Computed values

Compound, Theory, Remark, log10(k∞/cm³ molecule⁻¹ s⁻¹) at 100 °C, log10(k∞/cm³ molecule⁻¹ s⁻¹) at 200 °C, log10(k∞/cm³ molecule⁻¹ s⁻¹) at 300 °C, log10(k∞/cm³ molecule⁻¹ s⁻¹) at 400 °C
the gas-phase protolysis Ti(CH3)Cl3 + H2O2 → Ti(OOH)Cl3 + CH4, transition-state theory with Eckart tunneling on PBE0-D3(BJ)//ωB97X-D3(BJ), the same calculation in ωB97M-V missed its lab check on rates, -18.6, -17.9, -17.4, -17.0